Simulation summary

## BeHg2Zn2Te5 in R3m
PBEsol results
lowest optical phonon at the zone centre (negative if imaginary): 17.10 cm⁻¹

## Pt3SSe3Te2 in P3m1
rev-vdW-DF2 results
lowest optical phonon at the zone centre (negative if imaginary): 20.05 cm⁻¹